Computed values

rVV10 run on Bi4 S2 Sb2 Te7 in #1, tin incorporated on the bismuth sublattice (site 3 of 4), 1/8 substitution finished: substitution energy = 0.19 eV
DFT-LDA run on As1 Ca2 Mg1 Sb1 in #36, sodium incorporated on the calcium sublattice (9-fold site), 1/12 substitution (remark: doubtful: it includes the strain energy of another functional's geometry) finished: substitution energy = 1.87 eV
HSE06 hybrid DFT run on Al7 As4 P3 in #1, germanium incorporated on the arsenic sublattice (site 4 of 4), 1/8 substitution (remark: doubtful) finished: substitution energy = 2.38 eV
r2SCAN meta-GGA run on Au3 V1 in #59, niobium incorporated on the vanadium sublattice, 1/8 substitution (remark: doubtful: it includes the strain energy of another functional's geometry) finished: substitution energy = -0.01 eV
DFT (PBEsol) run on Mo1 Ta2 W1 in #225, vanadium incorporated on the molybdenum sublattice, 1/8 substitution finished: substitution energy = 0.37 eV
OFR2 run on Bi2 Ca2 Se5 in #164, magnesium incorporated on the bismuth sublattice, 1/8 substitution (remark: doubtful: it includes the strain energy of another functional's geometry) finished: substitution energy = -0.73 eV
DFT (PBEsol) run on Au3 Ba2 Mg1 Zn4 in #115, manganese incorporated on the magnesium sublattice, 1/4 substitution finished: substitution energy = 1.35 eV
rev-vdW-DF2 run on As1 Sb2 Sc4 Te1 in #10, bismuth incorporated on the arsenic sublattice, 1/4 substitution (remark: doubtful: it includes the strain energy of another functional's geometry) finished: substitution energy = 1.40 eV
MACE-MPA-0 (machine-learned potential) run on indium gallium zinc oxide in #160, scandium incorporated on the zinc sublattice, 1/4 substitution finished: substitution energy = -4.35 eV
r2SCAN meta-GGA run on TaIr in Pmma, Sb substituting for Ta (site 1 of 2), 1 in 12 finished: substitution energy = 1.84 eV
HSE06 hybrid DFT run on Rb2Ag4S3 in C2/m, Sb substituting for S (site 3 of 3), 1 in 12 (remark: doubtful: it includes the strain energy of another functional's geometry) finished: substitution energy = 1.96 eV
PET-MAD-S 1.6 (machine-learned potential) run on Al3 As1 N2 in #186, zinc incorporated on the aluminum sublattice (next to 4 N), 1/24 substitution finished: substitution energy = 1.01 eV
AM05 run on B5 N4 P1 in #82, carbon incorporated on the nitrogen sublattice, 1/16 substitution (remark: doubtful: it includes the strain energy of another functional's geometry) finished: substitution energy = 3.59 eV
DFT (PBEsol) run on Ba2Se3 in I41md, As substituting for Se (5-fold site), 1 in 18 (remark: doubtful: it relaxed to a cell whose proportions differ from the given one's by over 8%) finished: substitution energy = 1.58 eV
HSE06 hybrid DFT run on LaAlGe in P63/mmc, Sr substituting for La (site 1 of 2), 1 in 12 finished: substitution energy = 0.89 eV
DFT (PBEsol) run on Al2 Cu1 Zr1 in #123, zinc incorporated on the aluminum sublattice, 1/16 substitution finished: substitution energy = 0.52 eV